DFT results

1. MgAu (space group No. 141): the RPA on the bulk modulus (on r2SCAN's orbitals) random phase approximation (RPA) bulk modulus B 91 GPa